First-principles data

## Al7N2As5 (No. 8), substitutional silicon impurity at the aluminum site (site 4 of 4), on 1 of 14 sublattice sites
r²SCAN results
lattice constant a: 6.386 Å
lattice constant b: 26.50 Å
lattice constant c: 3.737 Å
mean distance from the doped site to its 4 nearest neighbours: 2.338 Å
change in volume per atom: -0.692 %

## V2Co2Zn (P4/mbm), neutral Co vacancy, 30-atom cell
HSE12 results
density of states within about 0.4 eV of the Fermi level: 0.320 states/eV per atom

## KIrS2, (11-20) film, about 11 Å thick (on the ordered crystal's own axes)
sX-LDA results
computed band gap: 1.16 eV

## Ag2ZnF5 (silver zinc fluoride) (No. 63), (010)-oriented surface, 10.8-Å-thick slab
SevenNet-0 (machine-learned potential) results
surface energy: 0.15 J/m²

## In3N2As (No. 8), neutral arsenic monovacancy (site 1 of 2), supercell size: 36 atoms
r²SCAN results
mean outward shift of the defect site's first shell of neighbours: -0.133 Å
largest shift of a host atom: 0.449 Å

## MnFe2Co9 (P4/mmm)
MEAM (force field) results
bulk modulus: 207 GPa

## GeSbTe3, substitutional sulfur impurity at the tellurium site (next to 1 Ge and 2 Sb) in a sheet, doped with 8.33% sulfur
r²SCAN+SOC results
density of states within about 0.4 eV of the Fermi level: 0.470 states/eV per atom

## As9Se2S4 (No. 2)
MACE-MPA-0 (machine-learned potential) results
remark: doubtful: it includes the strain energy of another functional's geometry
formation energy: -0.01 eV per atom

## Pt-Ni-Au compound Pt4NiAu (No. 123)
HSEsol results
remark: doubtful
net magnetic moment: 0.32 μB per atom

## Zr6CoSi2 (zirconium cobalt silicide) (No. 157), substitutional zinc impurity at the cobalt site, on 1 of 6 sublattice sites
PBEsol results
density of states within about 0.4 eV of the Fermi level: 0.993 states/eV per atom

## Cs-Cu-Bi compound Cs5CuBi2 (No. 166)
r²SCAN+rVV10 results
computed band gap: 0.95 eV

## (001)-oriented tantalum dioxide surface (No. 14), 10.1-Å-thick slab
r²SCAN results
mean distance to the nearest neighbour: 1.937 Å
distance between the film's outermost nuclei: 9.644 Å
shortest distance between two atoms: 1.845 Å

## TiV2Se6 (titanium vanadium selenide) (No. 12)
LDA results
remark: doubtful: it includes the strain energy of another functional's geometry
formation energy: -0.81 eV per atom

## V-Ru compound V15Ru (No. 221)
r²SCAN results
lattice constant a: 5.956 Å

## BiCoO3 (Pnma)
PBEsol results
volume: 10.8 Å³ per atom

## C15 PuPt2, neutral plutonium monovacancy, supercell size: 24 atoms
PBEsol results
mean outward shift of the defect site's first shell of neighbours: -0.029 Å
largest shift of a host atom: 0.211 Å

## ordered Ga0.8Al0.2P0.6Sb0.4 (No. 8), substitutional indium impurity at the gallium site (site 2 of 4), on 1 of 12 sublattice sites
B1WC results
computed widest gap near the Fermi level: 1.247 eV
computed gap between filled and empty levels: 1.247 eV

## Ti5Al2CN2 (R-3m), neutral Ti vacancy (next to 3 C), 40-atom cell, from the pure elements
optPBE-vdW results
remark: doubtful: it includes the strain energy of another functional's geometry
formation energy: 5.33 eV

## Na2TlInS4 (sodium thallium indium sulfide) (No. 10)
B3LYP+SOC results
computed widest gap near the Fermi level: 1.833 eV
computed gap between filled and empty levels: 1.833 eV

## Y-Sc-Pd compound YScPd2 (No. 123), (110)-oriented surface, 7.1-Å-thick slab
r²SCAN results
surface energy: 1.13 J/m²

## Co8N (cobalt nitride) (No. 225)
MACE-MPA-0 (machine-learned potential) results
volume: 10.3 Å³ per atom

## Au2C3SeS2 (No. 2)
PET-OMAD-S (machine-learned potential) results
formation energy: 0.17 eV per atom

## (100)-oriented Cd2ZnSeTe2 surface (No. 36), 6.6-Å-thick slab
LDA results
electron affinity: 4.10 eV

## YCu2Si2 (yttrium copper silicide) (No. 139)
OFR2 results
remark: doubtful: it includes the strain energy of another functional's geometry
formation energy: -0.62 eV per atom

## W2Al3Ge (tungsten aluminum germanide) (No. 38)
r²SCAN results
mean distance from Al to its 10 nearest neighbours: 2.740 Å

## SrIr2B2 (strontium iridium boride) (No. 70), substitutional aluminum impurity at the boron site, on 1 of 12 sublattice sites
rev-vdW-DF2 results
remark: doubtful: it includes the strain energy of another functional's geometry
substitution energy: 0.60 eV

## (100)-oriented Sc6GeTe5 surface (No. 12), 10.0-Å-thick slab
r²SCAN results
density of states within about 0.2 eV of the Fermi level: 0.575 states/eV per atom

## Sr2TiPd3As4 (strontium titanium palladium arsenide) (No. 115), substitutional barium impurity at the strontium site, doped with 10% barium
r²SCAN results
density of states within about 0.4 eV of the Fermi level: 0.435 states/eV per atom

## Co-Cu-Al compound Co3Cu2Al8 (No. 65), (110)-oriented surface, 13.1-Å-thick slab
PET-OMat-S (machine-learned potential) results
surface energy: 1.31 J/m²

## Ca-Mg-Sc-Zn compound CaMgSc2Zn4 (No. 166), neutral calcium monovacancy, 32-atom supercell, elemental reference states
r²SCAN results
formation energy: 1.21 eV

## Sn3Ge5 (Pmm2), neutral Sn vacancy (site 2 of 3), 32-atom cell
r²SCAN results
density of states within about 0.4 eV of the Fermi level: 0.207 states/eV per atom

## LaCo2Pt2Si (lanthanum cobalt platinum silicide) (No. 65)
PBEsol results
mean distance from Co to its 8 nearest neighbours: 2.558 Å